| Compound | Space group | System | Functional | Remark | Result |
|---|---|---|---|---|---|
| Ce-doped polar orthorhombic HfO2 (Pca2₁) with Ce on 6.25% of cation sites | - | stress-free, one quasi-random Hf30Ce2O64 cell, uniform polarization reversal through the tetragonal structure | DFT-LDA | not checked against measurements | ferroelectric switching barrier 63.3 meV per formula unit; energy of the switched state relative to the initial state, with the dopant sites unchanged 3.1 meV per formula unit; Ps along c (ΔP/2) 54.1 μC cm⁻² |
| amorphous indium-gallium oxide (3:1 In:Ga) | - | In atom (bonded to 6 O; 3.19 Å from the defect) at interstitial H (charge -1; as a hydroxyl; nearest metals In at 2.6 Å, In at 2.6 Å, In at 3.2 Å, Ga at 3.2 Å and In at 3.3 Å) | r²SCAN | such values missed their lab check, which had only other elements; a learned potential made the glass; it may ionize in a larger cell; metals trap two of the electrons, and in HSE06 such forms are almost never as stable as charge +1 | indium-115 quadrupolar coupling C_Q -184 MHz; asymmetry parameter of the nuclear quadrupole interaction 0.86 |
| reaction MoH2Cp2(g) + 2 CH3CH(CH3)OH(g) → Mo(s) + 2 cyclo[CH2CH2CH2CHCH](g) + 2 CH3C(CH3)O(g) | - | - | RPBE//rev-vdW-DF2 | this method missed its lab check, putting depositions too far uphill | reaction energy (electronic) -1.20 eV; reaction free energy at 200 °C with each gas at 1 bar -2.16 eV; reaction free energy at 300 °C with each gas at 1 bar -2.37 eV; reaction free energy at 400 °C with each gas at 1 bar -2.57 eV |
| P63mc ZnO containing 2.6×10²¹ cm⁻³ of Mo_Zn substitutional defects (6.25% of Zn sites) | - | periodic array of neutral dopants, at the undoped r2SCAN lattice, no spin-orbit coupling | TASK on r2SCAN geometries | not checked against measurements; one dopant per cell can't show mixed charge states; dopant states pin the Fermi level, so the carrier count is an estimate | number of free electrons per dopant atom 0.71 |
| the gas-phase dissociation CFClBr2⁺ (rearranged) → CClBr2 + F⁺ | - | - | ωB97M-V//ωB97X-D3(BJ) | not checked against measurements | energy of dissociation at 0 K 11.58 eV |
| niobium disilicide | P6222, #180 | random substitution of niobium by silicon, 5.8 per 100 lattice sites, or 17% of the Nb sites, atoms at rest, averaged over directions | r2SCAN + Kubo-Greenwood on PBEsol geometries | not checked against measurements; many defects may have changed form on relaxing | residual electrical resistivity 196 uOhm cm; ρ_res/c (c = defect concentration) 34 μΩ cm per % of sites |
| gas-phase reaction e + TaCl4(OH) → TaCl3(OH) + Cl⁺ + 2e | - | - | PBE0-D3(BJ)//ωB97X-D3(BJ) | not checked against measurements | Eth (thermochemical, 0 K) 16.80 eV |
| Ru(0001), with a full layer of H in fcc hollows | - | C atom (in C3H7O; bonded to H, O and 2 C) of reacted acetone (turned into C3H7O (with H from the slab, on Ru)), coverage 0.99 per nm² | r2SCAN ΔSCF on r2SCAN+rVV10 geometries | not checked against measurements; other products may be lower | core-level C 1s binding-energy shift (relative to C bonded to O and 2 C in gaseous acetone, after adding the adsorbate-free surface's work function) -2.58 eV; initial-state part of the C 1s shift (relative to C bonded to O and 2 C in gaseous acetone, after adding the adsorbate-free surface's work function) 0.15 eV; final-state (screening) part of the C 1s shift (relative to C bonded to O and 2 C in gaseous acetone, after adding the adsorbate-free surface's work function) -2.73 eV |
| adsorbed O2 on Rh(111) with preadsorbed Cl at 4.0 atoms/nm² | - | 1.01 nm² cell | optB88-vdW//rev-vdW-DF2 | the same calculation in rev-vdW-DF2 missed its lab check on clean surfaces; an adsorbed state may be short-lived | adsorption energy difference from the bare surface (positive if weaker) 0.15 eV |
| polar orthorhombic (Pca21) Hf0.5Zr0.5O2 with Gd on 6.25% of the cation sites and compensating vacancies on 1.56% of the O sites | - | (001) film at +3% biaxial strain, one quasi-random Hf15Zr15Gd2O63 cell, uniform polarization reversal through the tetragonal structure | GGA-PBEsol | not checked against measurements; the tetragonal structure is no minimum here, so the path may pass by others | energy of the switched state relative to the initial state, with the dopant sites unchanged 16.2 meV per formula unit; Ps along c (ΔP/2) 37.4 μC cm⁻² |
| the intermediate in the aqueous cleavage of the Si-H bond of Si(GeH3)2(SiH3)-H (a cluster model of SiGe) by water | - | 3 further explicit waters, in pure water, associative path; at this point: adduct | B3LYP-D4/C-PCM | - | distance between the central Si and the leaving H 1.491 Å; Si-O bond length (entering group) 1.842 Å; angle between the newly formed bond and the leaving-group bond 93 degrees |
| CH3C(CH3)CH3* dissociation to CH3C(CH2)CH3* + H* on the TiN(100) surface exposing both N and Ti | - | - | harmonic transition-state theory on rev-vdW-DF2 | this method missed its lab check on barriers; a much lower path may exist | log10 kf(200 °C) in s⁻¹ 1.2; log10 kf(300 °C) in s⁻¹ 3.5; log10 kf(400 °C) in s⁻¹ 5.1; 300 °C reverse rate constant per site at unit coverages, log10(k/s⁻¹) 6.7 |